Calculated properties

B1 sodium iodide was studied in r²SCAN, where its melting point equals 848.1 K. When it is measured, the melting point is 933 K (NaCl type).

potassium chloride was studied in r²SCAN, where its melting point equals 926.6 K. When it is measured, the melting point is 768 °C (NaCl type).